gas-phase abstraction Mo((CH3)3CN)2(N(CH3)2)2 + H → Mo((CH3)3CN)2(CH3NCH2)(N(CH3)2) + H2 | ωB97X-D3(BJ) | Hirshfeld partial charge on the Mo atom of the first product: 0.75 e | distance between the two newly bonded H atoms in the second product: 0.76 angstrom | H–H Mayer bond order (newly formed bond, second product): 1.00
gas-phase abstraction MoH2(EtCp)2 + CH3 → MoH2(cyclo[C(CHCH3)CHCHCHCH])(EtCp) + CH4 | ωB97X-D3(BJ) | Hirshfeld partial charge on the Mo atom of the first product: 0.36 e | d(C–H) of the new bond in the second product: 1.10 angstrom | Mayer bond order between the newly bonded C and H atoms in the second product: 1.00 | Hirshfeld charge at the C center of the second product: -0.17 e
gas-phase abstraction MoO2(acac)2 + CH3 → MoO2(CH3C(O)CHC(CH2)O)(acac) + CH4, acac: acetylacetonate | ωB97X-D3(BJ) | Hirshfeld partial charge on the Mo atom of the first product: 0.92 e | d(C–H) of the new bond in the second product: 1.10 angstrom | Mayer bond order between the newly bonded C and H atoms in the second product: 1.00 | Hirshfeld charge at the C center of the second product: -0.17 e